Computed values

[r2SCAN on HSE06 geometries] wurtzite AlN in P63mc, Na on Al's site, charge +2, spin 1, about C3v symmetry, nucleus: Al with 4 N at 1.86 to 1.92 Å, 1.92 Å from the atom with the most spin, mean of 3 alike (remark: the ground state is unsure; may be spin-contaminated): quadrupole coupling eQVzz/h of ²⁷Al = 6.63 MHz, net spin on the atom (in its Voronoi cell) = -0.003 electrons
[rev-vdW-DF2] reaction Ir(EtCp)(cod)* → Ir(cod)* + (EtCp)* on Ir(211) precovered with 1.1 (EtCp) per nm², 1.82 nm² cell, cod: 1,5-cyclooctadiene (remark: this method missed its lab check on clean surfaces' barriers; the barrier may be far too high, as the path may not begin at the reactant's lowest pose; the layer rearranges into a higher form than its reference, and a lower one may exist; the search may have missed a lower arrangement of the layer; the path may rise further; any barrier to entering the layer is left out; only an estimate, as no saddle converged): energy of the transition state relative to the gas-phase reactant = -0.49 eV
[transition-state theory on RPBE with PBEsol's prefactor] isolated Pd adatom at the B-type step (triangular microfacet) on Hf(0001) (remark: the same calculation in r2SCAN+rVV10 missed its lab check on barriers; the program warned about an electronic state): rate per path of descending the step by a hop (25 °C) = 5e-09 s⁻¹, rate per path of descending the step by a hop (100 °C) = 7.2e-05 s⁻¹, rate per path of descending the step by a hop (250 °C) = 4.0 s⁻¹, rate per path of descending the step by a hop (400 °C) = 1700 s⁻¹
[HSE06 on r2SCAN geometries] amorphous In-Ga-Zn-O (In:Ga:Zn = 2:1:3), O atom (bonded to 2 In and 2 Zn at 1.97 to 2.19 Å), defect-free, quenched sample 7 (remark: such values missed their lab check; a learned potential made the glass): quadrupole coupling C_Q of ¹⁷O = -2.77 MHz
[r2SCAN+rVV10] a-SiO2 with 2.1 OSiMe3/nm² and 2.1 OH/nm², etch step (*O)3Si(OSi(CH3)3) + HCl(g) → (*O)3SiCl + Si(CH3)3(OH)(g) (HCl replacing OSi(CH3)3), at the Si that starts bonded to O at 1.59, O at 1.61, O at 1.65 and O at 1.65 Å, whose 1.59 Å bond breaks, 1.45 nm² cell (remark: one patch of a glass that a learned potential made; one site of one small amorphous model; the saddle covers only a later part of the step; so low a frequency is only rough): lower bound on the transition state's imaginary frequency = 53 cm-1
[BEEF-vdW on rev-vdW-DF2 geometries] bare Pt(111), ordered monolayer of the sulfonic acid C10H5F17O3S (R-SO3H → RSO3* + ½ H2, R = 1H,1H,2H,2H-perfluorodecyl) (remark: this kind of calculation missed its lab check; at one density or more, includes a rearrangement of the surface): packing density with the lowest energy per molecule (out of 2.5, 3 and 3.75) = 2.50 molecules/nm²
[r2SCAN meta-GGA] amorphous Ga-Zn oxide (Ga:Zn = 2:1), Ga atom (bonded to 4 O; 3.03 Å from the defect) at interstitial H (charge -1; as a hydroxyl; nearest metals Ga at 2.4 Å, Zn at 2.4 Å, Zn at 2.5 Å, Ga at 3.0 Å and Ga at 3.4 Å) (remark: such values missed their lab check; a learned potential made the glass; metals trap two of the electrons; includes a lasting rearrangement of the glass): quadrupole coupling C_Q of ⁷¹Ga = -10.0 MHz, field-gradient asymmetry η = 0.66
[HSE06+D3(BJ)] near-interfacial O_i defect in the a-Al2O3/single-layer MoS2 heterostructure, 5.5 Å into the amorphous Al2O3 from interface 1, bonded to 2 Al + 1 O at charge +1, bonded to 3 Al at charge -2 (remark: one site in one model; its depth differs with its charge): net spin moment (charge state -2) = 0.00 μB, length of the O atom's shortest bond, to Al (charge state -2) = 1.809 Å, intrinsic atomic orbital (IAO) charge of the O atom (charge state -2) = -0.91 e